First-principles data

With r2SCAN+rVV10//rev-vdW-DF2, we obtain for adsorbed HCO on Co/Si-terminated CoSi2(110) (remark: the same calculation in rev-vdW-DF2 missed its lab check) a formation energy referenced to gas-phase CH4, H2O and H2 of 1.39 eV.
Calculations on adsorbed NH2 on the Si-terminated (011) surface of MnP-type RhSi (axis convention b < a < c) with r2SCAN+rVV10//rev-vdW-DF2 (remark: the same calculation in rev-vdW-DF2 missed its lab check) yield a reaction energy of formation from gaseous NH3 and gaseous H2 of -0.99 eV.
With RPBE//rev-vdW-DF2, we obtain for CHCHC adsorbed on Si-terminated Mo3Si(110) (remark: the same calculation in rev-vdW-DF2 missed its lab check) a reaction energy of formation from gaseous CH4 and gaseous H2 of 4.16 eV.
With RPBE//rev-vdW-DF2, we obtain for the CCHCHCCHCHCHCO adsorbate on Rh(211) (remark: the same calculation in rev-vdW-DF2 missed its lab check) a formation energy referenced to gas-phase CH4, H2O and H2 of 10.97 eV.
Calculations on CNC(CH2)NC on CN-precovered Ru(0001) (3.9 CN/nm²) (surface cell area 1.02 nm²) with rev-vdW-DF2 (remark: this method missed its lab check on clean surfaces; the layer rearranges into a higher form than its reference, and a lower one may exist) yield a formation energy referenced to gas-phase CH4, NH3 and H2 of 5.84 eV and an E_ads − E_ads(clean surface), positive if weaker of 0.59 eV.
With RPBE//rev-vdW-DF2, we obtain for adsorbed Hf(NH2)(HI)I3 on Hf/N-terminated HfN(100) (remark: the same calculation in rev-vdW-DF2 missed its lab check; the program warned about an electronic state) a formation energy taking Hf(s), HI(g), NH3(g) and H2(g) as the reference states of -7.00 eV.
Calculations on Cl on O's site in amorphous In-Ga-Zn oxide (In:Ga:Zn = 5:1:6) (at an O site originally bonded to Ga at 1.87 Å, Zn at 2.02 Å, Zn at 2.10 Å, Zn at 2.14 Å, Fermi level at the conduction band minimum, against ½Cl2 and ½O2) with HSE06 (relaxed in HSE06) (remark: a learned potential made the glass; not checked against measurements; one site in one model; may include the glass's own relaxation) yield a defect formation energy E^f[X^q] for q = +1 of 1.10 eV and a defect formation energy E^f[X^q] for q = -1 of 2.74 eV.
With optB88-vdW//rev-vdW-DF2, we obtain for SiCl adsorbate on IrSi(011) with Si termination, indexed with axes b < a < c (remark: the same calculation in rev-vdW-DF2 missed its lab check) a formation energy referenced to gas-phase SiH4, HCl and H2 of -1.80 eV.
With RPBE//rev-vdW-DF2, we obtain for the ZnCl adsorbate on Mo(110) (remark: the same calculation in rev-vdW-DF2 missed its lab check; some starts fell apart, so it may be short-lived) an E_f [reference phases: Zn(s), HCl(g), H2(g)] of -1.50 eV.
With HSE06, we obtain for the chlorine-on-oxygen substitutional defect in amorphous indium-gallium-zinc oxide (In:Ga:Zn molar ratio of 5:1:3) (EF at CBM, vs. ½Cl2 and ½O2, original O-site coordination: 1 Zn (1.99 Å) + 2 In (2.05, 2.09 Å)) (remark: a learned potential made the glass; not checked against measurements; one site in one model) a defect formation energy E^f[X^q] for q = +1 of 0.99 eV.
With optB88-vdW//rev-vdW-DF2, we obtain for adsorbed CHOH on Co/Si-terminated CoSi(100) (remark: the same calculation in rev-vdW-DF2 missed its lab check) a formation energy referenced to gas-phase CH4, H2O and H2 of 1.42 eV.
With RPBE//rev-vdW-DF2, we obtain for Cp adsorbed on Si-terminated ZrSi2(021) (axes c < a < b) (remark: the same calculation in rev-vdW-DF2 missed its lab check) a reaction energy of formation from gaseous CH4 and gaseous H2 of 6.56 eV.
With RPBE, we obtain for the Al vacancy on fcc Al(110) (ideal cut) (remark: not checked against measurements; this ideal face wouldn't be stable in equilibrium) an energy of formation relative to the bulk of 0.04 eV.
Calculations on oxygen vacancy in amorphous In–Zn–O (In:Zn = 1:3) (average over sites, Fermi energy at the conduction band bottom, with respect to ½O2) with DD-PBE0 (remark: a learned potential made the glass; not checked against measurements) yield a defect formation energy E^f[X^q] for q = +2 of 3.47 eV.
Calculations on an N vacancy near the interface of Si3N4 on Si(001) (3.3 Å into the amorphous Si3N4 from interface 2, at a site bonded to 3 Si, Fermi level at the VBM of Si, against N2 molecules) with HSE06 (remark: one site in one model; not checked against measurements) yield an E^f (q = 0) of 3.96 eV and an E^f (q = -1) of 3.96 eV.
Calculations on Mo/N-terminated β-Mo2N(001) with adsorbed Mo(NH2)(HI)I2 with r2SCAN+rVV10//rev-vdW-DF2 (remark: the same calculation in rev-vdW-DF2 missed its lab check; close to its periodic image, so may depend on the cell's size; some starts fell apart, so it may be short-lived) yield a formation energy taking Mo(s), HI(g), NH3(g) and H2(g) as the reference states of -5.54 eV.
Calculations on interstitial O near the interface of amorphous HfO2 on amorphous InGaZnO4 (0.5 Å into the amorphous HfO2 from interface 1, bonded to 1 O + 1 Zn at charge +2, bonded to 1 Hf + 1 In + 1 Zn at charge -2, Fermi level at the VBM of amorphous InGaZnO4, against O2 molecules) with r2SCAN (remark: one site in one model; includes a wider rearrangement of the stack; the defect moves or rebonds away from this site; not converged with the cell's size; its depth differs with its charge; not checked against measurements) yield an E^f (q = -2) of 2.52 eV.
With r2SCAN, we obtain for N on O's site in amorphous In-Zn oxide (In:Zn = 1:5) (at an O site originally bonded to Zn at 1.94 Å, Zn at 1.94 Å, Zn at 2.03 Å, Zn at 2.14 Å, Fermi level at the conduction band minimum, against ½N2 and ½O2) (remark: a learned potential made the glass; not checked against measurements, and a related check on crystals missed; one site in one model) a defect formation energy E^f[X^q] for q = +1 of 5.46 eV.
With HSE06, we obtain for F on O's site in amorphous In-Ga-Zn oxide (In:Ga:Zn = 2:1:3) (at an O site originally bonded to In at 2.10 Å, In at 2.10 Å, Zn at 2.17 Å, In at 2.26 Å, Fermi level at the conduction band minimum, against ½F2 and ½O2) (remark: a learned potential made the glass; not checked against measurements; one site in one model; in a larger cell the conduction band may take its electrons) a defect formation energy E^f[X^q] for q = -1 of 1.24 eV.
With optB86b-vdW on r2SCAN geometries, we obtain for a neutral missing silicon atom (v_Si) in WSi2 (I4/mmm, tetragonal) (remark: not checked against measurements; may not be converged with the cell's size) a formation energy with μ_Si = E_bulk(Si) of 1.94 eV.
Calculations on interstitial hydrogen near the interface between amorphous SiO2 and amorphous InGaZnO4 in model 2 (1.5 Å into the amorphous SiO2 from interface 1, bonded to 1 O at charge +1, bonded to 1 O at charge -1, Fermi level at the VBM of amorphous InGaZnO4, against H2 molecules) with HSE06 (remark: one site in one model; includes a wider rearrangement of the stack; the H stays a proton, with its electrons on the stack's own atoms; not checked against measurements) yield an E^f (q = -1) of 3.56 eV.
With HISS, we obtain for vacant N site near the boundary between SiO2 and GaN(1-100) (3.4 Å into the GaN from interface 2, at a site bonded to 4 Ga, Fermi level at the VBM of GaN, against N2 molecules) (remark: one site in one model; not checked against measurements) an E^f (q = +3) of -0.71 eV, an E^f (q = +2) of 0.26 eV, an E^f (q = +1) of 1.13 eV, an E^f (q = 0) of 4.59 eV and an E^f (q = -1) of 8.18 eV.
With rev-vdW-DF2, we obtain for atomic P adsorbed on Al-terminated RuAl(100) (remark: this method missed its lab check) a reaction energy of formation from gaseous PH3 and gaseous H2 of -1.32 eV.
With HSE06, we obtain for interstitial O2 in an amorphous In–Ga–Zn oxide with atomic ratio In:Ga:Zn = 3:1:2 (site next to a void, relaxing at q = 0 to triplet O2 with no O–metal bonds, Fermi level at the CBM, referenced to gas-phase O2) (remark: a learned potential made the glass; not checked against measurements, and a related check on crystals missed; without dispersion; one site in one model; includes a lasting rearrangement of the glass) a defect formation energy E^f[X^q] for q = -1 of 0.51 eV and a defect formation energy E^f[X^q] for q = -2 of 0.26 eV.